Calculated properties

According to r²SCAN, Sr2GeSi [Amm2] has an electrons per atom (filled shells, Ge 4s) of 1.6, a band centre from the Fermi level (filled shells, Ge 4s) of -8.63 eV, an electrons per atom (filled shells, Ge 4p) of 3.6, a band centre from the Fermi level (filled shells, Ge 4p) of -2.53 eV, an electrons per atom (filled shells, Si 3p) of 3.5 and a band centre from the Fermi level (filled shells, Si 3p) of -2.41 eV.
At the r²SCAN level, the Ba-Pt-Sn compound BaPtSn [C2/m] shows an electrons per atom (filled shells, Ba 5p) of 6.0, a band centre from the Fermi level (filled shells, Ba 5p) of -13.99 eV, an electrons per atom (filled shells, Pt 5d) of 9.2, a band centre from the Fermi level (filled shells, Pt 5d) of -3.23 eV, an electrons per atom (filled shells, Sn 5s) of 1.6 and a band centre from the Fermi level (filled shells, Sn 5s) of -7.39 eV.
According to r²SCAN+rVV10, the Rh-Pt-Bi compound RhPtBi4 [P21/c] has an electrons per atom (filled shells, Bi 6p) of 3.1 and a band centre from the Fermi level (filled shells, Bi 6p) of -2.82 eV.
According to r²SCAN, the Ca-Ag-Zn-Sn compound Ca2Ag3ZnSn4 [P-4m2] has an electrons per atom (filled shells, Ag 4d) of 9.8, a band centre from the Fermi level (filled shells, Ag 4d) of -5.25 eV, an electrons per atom (filled shells, Zn 3d) of 10, a band centre from the Fermi level (filled shells, Zn 3d) of -7.39 eV, an electrons per atom (filled shells, Sn 5s) of 1.6 and a band centre from the Fermi level (filled shells, Sn 5s) of -7.41 eV.
According to r²SCAN, the barium rhodium boride BaRh3B2 [P6/mmm] has an electrons per atom (filled shells, Ba 5p) of 5.9, a band centre from the Fermi level (filled shells, Ba 5p) of -13.38 eV, an electrons per atom (filled shells, Rh 4d) of 8.3, a band centre from the Fermi level (filled shells, Rh 4d) of -3.11 eV, an electrons per atom (filled shells, B 2p) of 2.4 and a band centre from the Fermi level (filled shells, B 2p) of -4.21 eV.
According to r²SCAN, the Sr-Zn-Ga-Sn compound Sr2Zn3Ga4Sn [P-4m2] has an electrons per atom (filled shells, Sn 5s) of 1.3, a band centre from the Fermi level (filled shells, Sn 5s) of -8.00 eV, an electrons per atom (filled shells, Sn 5p) of 2.9 and a band centre from the Fermi level (filled shells, Sn 5p) of -3.80 eV.
At the r²SCAN level, the Sc-Ti-Ru compound ScTiRu2 [Fm-3m] shows an electrons per atom (filled shells, Sc 3d) of 1.9, a band centre from the Fermi level (filled shells, Sc 3d) of -2.09 eV, an electrons per atom (filled shells, Ti 3d) of 2.7, a band centre from the Fermi level (filled shells, Ti 3d) of -2.00 eV, an electrons per atom (filled shells, Ru 4d) of 7.5 and a band centre from the Fermi level (filled shells, Ru 4d) of -2.09 eV.
At the r²SCAN+rVV10 level, Na3YBi2Te6 [C2/m] shows an electrons per atom (filled shells, Te 5p) of 4.7 and a band centre from the valence band top (filled shells, Te 5p) of -1.63 eV.